Q: What does DFT-r2SCAN give for KTcO3 in Cmmm, orthorhombic (remark: the magnetic order is undecided)?
A: The net magnetization is 0.00 μB/atom.

Task: estimate the DFT-r2SCAN result for Sr2NiSi2 in P21/m, monoclinic (remark: the magnetic order is undecided).
Answer: net magnetization 0.00 μB/atom

Task: estimate the r²SCAN+rVV10 result for BaCaSi in P63mc, hexagonal.
Answer: net magnetization 0.00 μB/atom

Q: What does DFT-r2SCAN give for Ni5As4S2 in P-3m1, trigonal?
A: The net magnetization is 0.00 μB/atom.

Q: What does DFT-PBEsol give for Ca2NiSi3 in Fmmm, orthorhombic?
A: The net magnetization is 0.00 μB/atom.

Q: What does DFT-r2SCAN give for SrNiIrGaGe in P4/nmm?
A: The net magnetization is 0.00 μB/atom.

Q: What does DFT-r2SCAN give for PbScIn5Hf(BO3)8 in R3, rhombohedral?
A: The net magnetization is 0.00 μB/atom.

Q: What does DFT-r2SCAN give for Li8Mg in I4/mmm?
A: The net magnetization is 0.00 μB/atom.

Task: estimate the r²SCAN+rVV10 result for FePt5I12 in I-4m2, tetragonal.
Answer: net magnetization 0.00 μB/atom

Task: estimate the DFT-r2SCAN result for Ni10Ir5OsTe32 in C2/m, monoclinic.
Answer: net magnetization 0.00 μB/atom

Task: estimate the r²SCAN+rVV10 result for InGa3S5 in P1.
Answer: net magnetization 0.00 μB/atom

Task: estimate the r²SCAN+rVV10 result for HfMo2O8 in P-3m1, trigonal.
Answer: net magnetization 0.00 μB/atom

Task: estimate the DFT-r2SCAN result for Li3Cd28VSe32 in P-42m, tetragonal.
Answer: net magnetization 0.00 μB/atom

Task: estimate the DFT-r2SCAN result for cubic Ag2O in Pn-3m.
Answer: net magnetization 0.00 μB/atom

Task: estimate the r²SCAN+rVV10 result for Sc2Si2Te3Se2S in P1, triclinic.
Answer: net magnetization 0.00 μB/atom

Task: estimate the r²SCAN+U result for Li2FeSiO4 in Pmn21, orthorhombic.
Answer: net magnetization 0.00 μB/atom

Task: estimate the DFT-r2SCAN result for YSn4Te2 in P-3m1, trigonal.
Answer: net magnetization 0.00 μB/atom

Q: What does DFT-r2SCAN give for ZrGa in Cmcm, orthorhombic?
A: The net magnetization is 0.00 μB/atom.

Task: estimate the DFT-r2SCAN result for Pb2OsO6 in P42/mnm, tetragonal.
Answer: net magnetization 0.00 μB/atom

Task: estimate the r²SCAN0 result for CdPd7BrF15 in P1.
Answer: net magnetization 0.08 μB/atom

Q: What does DFT-r2SCAN give for Cs2BeSiTe4 in C2, monoclinic?
A: The net magnetization is 0.00 μB/atom.

Task: estimate the DFT-r2SCAN result for LaNb3O6 in P-62m, hexagonal.
Answer: net magnetization 0.00 μB/atom

Task: estimate the DFT-r2SCAN result for ZnSc4N3 in P63/mmc, hexagonal.
Answer: net magnetization 0.04 μB/atom

Q: What does DFT-r2SCAN give for Zr2Nb3AlGeSi2 in P21, monoclinic?
A: The net magnetization is 0.00 μB/atom.